near-interface N vacancy in Al2SiO5/GaN(0001), 1.5 Å deep in GaN, interface 1, Ga-face (0001) GaN/Al2SiO5 by HISS (remark: one site in one model; shallow levels aren't counted; the defect moves or rebonds away from this site; includes a wider rearrangement of the stack) → stable charge with the Fermi level at the VBM of GaN 3 e, stable charge with the Fermi level at the CBM of GaN -1 e